RPBE ΔSCF on r2SCAN+rVV10 geometries run on Ru(0001) slab with an ordered (2×2) overlayer of O adatoms in threefold hcp positions (¼ monolayer), C atom (bonded to 3 H and O) of intact adsorbed Hf(MeCp)2Me(OMe), surface coverage 0.57 nm⁻² (remark: its lab check passed, but had no case like this; at best metastable, as a reacted form is lower) finished: C 1s binding energy (referenced to the Fermi level, calibrated to one measured line) = 285.52 eV
r2SCAN run on MgO(100) after 11.4 per nm² O-to-2 F replacements on the bare surface, recoil ejection of MgF4 from the surface, outward-normal kick to the whole MgF₄ group incl. shared ligands, 1 Mg-F and 7 F-Mg bonds to the surface, Mg 0.45 Å below the highest atom, 1.41 nm² cell, 0 K finished: r(Mg–F) of the bond to the substrate prior to the kick = 1.96 Å, ⟨d(F-Mg)⟩ to the surface before the kick = 2.03 Å, mean r(Mg-F) in the group before the kick = 1.94 Å, initial net Bader charge of the group = -1.74 e, Bader partial charge on the recoil magnesium atom before it is kicked = 1.71 e, mean Bader charge ⟨q_F⟩ of its bonding partners before the recoil = -0.88 e
PBEsol on r2SCAN+rVV10 geometries run on perovskite (BaZrO₃)_8 cell with 1 Ba missing and W occupying 1 of the Zr positions, stress-free R3m structure, most stable ordering found, pseudocubic frame with a ≤ b ≤ c (remark: this method missed its lab check) finished: optical dielectric constant along the a axis = 5.00, optical dielectric constant along the b axis = 5.00, cc component of the high-frequency dielectric tensor ε∞ = 5.00
ωB97M-V/SMD//B3LYP-D4 run on attack of HF(aq) that breaks the Si–N bond of Si(NHSiH₃)F₂-NHSiH₃ (a cluster representing silicon nitride), 1 M etchant, 3 more waters treated explicitly, associative channel (remark: this method missed its lab check) finished: relative electronic energy of TS3 (Si–O bond forming, separated reactants = 0) = -54.6 kJ mol⁻¹